## W2SSe3 (P2/m), nanosheet, 1 layer
PBE+D3(BJ) results
cleavage energy: 0.6 J/m²

## Ga2TeSe (P-3m1), nanosheet, 3 layers
PET-MAD-S 1.6+D3(BJ) (machine-learned potential) results
cleavage energy: 0.3 J/m²

## Sn2GeSe6 (P-31m), nanosheet, 2 layers
PBEsol+D3(BJ) results
cleavage energy: 0.6 J/m²

## WSSe (R3m), sheet, 2 layers
PBE+D3(BJ) results
cleavage energy: 0.6 J/m²